compound, space group, system, method, remark, result
Al1 Mo3, Pm-3n, "freestanding (100) thin film (t = 0.19 nm), 1 atomic layer, both faces Al/Mo-terminated, 300 K, current along the less conductive in-plane <100> axis", PBEsol on rescaled r²SCAN geometries, not checked against measurements; functionals differ widely on its moments; very sensitive to the Fermi level, "ballistic conductance per unit width 3.22 G₀/nm; ballistic electrical conductance divided by cross-section area 1.35 ×10¹⁵ S/m²; bulk-normalized ballistic conductance per area 2.43; bulk-normalized conductivity (CRTA, same τ as bulk) 2.40; proportion of the ballistic conductance G_bal in the spin channel with the higher transmission 50 %"
one Br atom on free-standing monolayer h-BN with a single N vacancy, -, "the relaxed defect's two sides differ, and one is called the upper", transition-state theory on rev-vdW-DF2 on r²SCAN+rVV10 geometries, "not checked against measurements; the atom probably desorbs more easily than it passes; assumes that the spin changes freely; rough, by a factor of ten or more; no tunnelling", "log10 of the rate of crossing the barrier through the sheet in s⁻¹ (from where it lands from above, 25 °C) -100.9; log10 of the rate of crossing the barrier through the sheet in s⁻¹ (from where it lands from above, 400 °C) -38.3"
otherwise clean GaAs(001)-β2(2×4) surface, -, "reaction C2H5* → H* + C2H4(g) (β-hydride elimination; the group's β H atom goes to a surface As atom that is bonded to its site) at a threefold atom at the trench's edge and the dimer atom that it bears (Ga-C2H5 and bare As), 2.55 nm² cell", HSE06-D3(BJ)//r²SCAN+rVV10, not checked against measurements, "reaction barrier 1.54 eV; ΔE‡_rev (adsorbed products) 0.44 eV; overall barrier height, largest energy difference between any state and a later, higher one, counting desorption 1.72 eV"
polar orthorhombic (Pca21) HfO2 with Al on 6.25% of the cation sites and compensating vacancies on 1.56% of the O sites, -, "(001) film at 0% biaxial strain, one quasi-random Hf30Al2O63 cell, uniform polarization reversal with oxygen crossing the cation planes, through Pbcm", r²SCAN+rVV10, -, mean distance moved by the anions relative to the cations 0.744 angstrom; path-averaged dynamical charge of the anion -2.03 e
two-atom system of uncharged H and Ir in free space, -, lowest electronic state found, scalar-relativistic r²SCAN, -, highest occupied orbital eigenvalue εH at 0.7 Å -6.50 eV; highest occupied orbital eigenvalue εH at 0.8 Å -6.47 eV; highest occupied orbital eigenvalue εH at 0.9 Å -4.70 eV; highest occupied orbital eigenvalue εH at 1 Å -4.73 eV; highest occupied orbital eigenvalue εH at 1.1 Å -4.76 eV; highest occupied orbital eigenvalue εH at 1.2 Å -4.80 eV
"0.781 at.% Bi-substituted Si (Fd-3m, impurity density 3.9×10²⁰ cm⁻³)", -, "periodic array of neutral dopants, at the undoped r2SCAN lattice, no spin-orbit coupling", r²SCAN, not checked against measurements, Fermi level relative to the conduction band minimum of the undoped host at the same electron concentration with a jellium background 0.163 eV
amorphous In-Ga-Zn-O (In:Ga:Zn = 10:1:1), -, "O atom (bonded to 2 In and 1 Ga; 3.00 Å from the defect) at an O vacancy (charge +2; the missing O was bonded to 3 In; nearest metals In at 2.3 Å, In at 2.5 Å, In at 3.0 Å, In at 3.2 Å and In at 3.5 Å)", r²SCAN, such values missed their lab check; a learned potential made the glass, electric quadrupole coupling constant C_Q of the O-17 nucleus 5.43 MHz; quadrupolar asymmetry 0.51
Rh, Fm-3m, Rh vacancy at an intrinsic stacking fault on the (111) plane, RPBE on r²SCAN geometries, not checked against measurements, segregation energy at the site closest to the fault plane (negative = bound) -0.231 eV
amorphous In-Ga-Zn-O (In:Ga:Zn = 3:2:1), -, "O atom (bonded to 3 In and 1 Ga; 3.02 Å from the defect) at interstitial H (charge +1; as a hydroxyl; nearest metals Ga at 2.4 Å, In at 2.6 Å, In at 2.9 Å, In at 2.9 Å and In at 3.1 Å)", LAK on r²SCAN geometries, such values missed their lab check; a learned potential made the glass; includes a lasting rearrangement of the glass, electric quadrupole coupling constant C_Q of the O-17 nucleus -2.67 MHz
unsupported 8-cation-layer Hf0.5Zr0.5O2 (112) slab cleaved from the tetragonal P42/nmc phase, -, "indexed on a 3.6 × 3.6 × 5.2 Å cell, Hf and Zr in alternate planes, with 3 HCl taken up on each face per 37 Å² cell", one-shot HSE06 on r²SCAN+rVV10 orbitals and geometries, this method missed its lab check; it may have no barrier to the lower form; sensitive to the arrangement of H; only metastable; the k-mesh can miss a band edge, mean bulk-based ionization potential (IP) of the top and bottom surfaces 9.85 eV
amorphous In-Ga-Zn-O (In:Ga:Zn = 1:2:1), -, "Ga atom (bonded to 4 O; 3.56 Å from the defect) at interstitial H (charge -1; as a hydroxyl; nearest metals Zn at 2.3 Å, Zn at 2.4 Å, Ga at 2.5 Å, In at 2.7 Å and In at 3.0 Å)", HSE06 on r²SCAN geometries, "such values missed their lab check; a learned potential made the glass; metals trap two of the electrons, and in HSE06 such forms are almost never as stable as charge +1", nuclear quadrupole coupling constant C_Q of ⁷¹Ga -9.6 MHz
isolated neutral Zn–Zn atom pair, -, "lowest electronic state found, relative to the separate atoms", scalar-relativistic r²SCAN, not checked against measurements, two-body interaction energy at 0.6 Å separation 773.1 eV; two-body interaction energy at 0.7 Å separation 454.7 eV; two-body interaction energy at 0.8 Å separation 271.1 eV; two-body interaction energy at 0.9 Å separation 166.0 eV; two-body interaction energy at 1 Å separation 101.5 eV; two-body interaction energy at 1.1 Å separation 62.49 eV
gaseous SiF4(thf), -, name: tetrafluoro(tetrahydrofuran)silicon, ωB97M-V//ωB97X-D3(BJ), the ion is at best metastable, Si 3s character of the excess-electron orbital in the fragmented anion 36 %; Si 3p character of the excess-electron orbital in the fragmented anion 30 %; F 2p character of the excess-electron orbital in the fragmented anion 22 %; excess-electron orbital weight outside the occupied shells of the isolated atoms (dissociated anion) 10 %; r.m.s. radius of the captured electron's orbital in the anion after dissociation 1.7 angstrom
gas-phase dissociative ionization e⁻ + PCl2(NHtBu) → PCl(NHtBu) + Cl⁺ + 2 e⁻, -, -, r²SCAN-D4//ωB97X-D3(BJ), not checked against measurements, "Eth (thermochemical, 0 K) 16.45 eV"
"bare, unpassivated NiSi(010) (space group No. 62, Pnma setting, b shortest)", -, "surface Si atom (bonded to 4 Ni and Si, and to N of the adsorbate; 0.2 Å above the adsorbate-free surface's top heavy atom) beside intact adsorbed SiMe3(NMe2), coverage 0.89 per nm²", r²SCAN on r²SCAN+rVV10 geometries, "the thin slab distorts; the surface is metastable, as it has a lower form", Si Bader charge (ground state) 0.69 e; q_Bader(Si) with the core hole (hole charge included) -0.04 e
Si(100)-(2×1):H with one H on each dimer atom, -, "etch step H2O2(g) → H2O (near the surface, with no covalent bond to it) + O (on the site's own Si and its neighbour Si), with the surface's Si-Si parted (the first reaction of H2O2 near the Si-Si back bond of (*O)(*Si)(*SiH)SiH; O inserted in one of its back bonds), 1.18 nm² cell", transition-state theory on rev-vdW-DF2//r²SCAN+rVV10, r2SCAN+rVV10 missed its lab check on barriers; another bond may react more easily, "common logarithm of the reaction frequency per free site in s⁻¹ at 25 °C, gas supplied at 1 Torr 0.7; common logarithm of the reaction frequency per free site in s⁻¹ at 250 °C, gas supplied at 1 Torr 1.4; common logarithm of the reaction frequency per free site in s⁻¹ at 600 °C, gas supplied at 1 Torr 1.9; log10 k (k in s⁻¹) at 25 °C, starting from the adsorbed state 6.7; log10 k (k in s⁻¹) at 250 °C, starting from the adsorbed state 9.1; log10 k (k in s⁻¹) at 600 °C, starting from the adsorbed state 10.4"